crystal  symmetry  case  method  phonon frequency at 50% of cumulative κ_lat (grain size 100 nm) [cm^-1]  phonon frequency at 90% of cumulative κ_lat (grain size 100 nm) [cm^-1]
monoclinic Sr2Cu2TeO6Br2  P2_1/c  at 600 K  r2SCAN meta-GGA  65  280
cubic Ag3VTe4  P-43m  at 300 K  r2SCAN+rVV10  23  61
orthorhombic ZnInON  Pmc2_1  at 300 K  r2SCAN meta-GGA  82  162
orthorhombic CaZr2TeO8  Cmmm  at 300 K  r2SCAN meta-GGA  103  287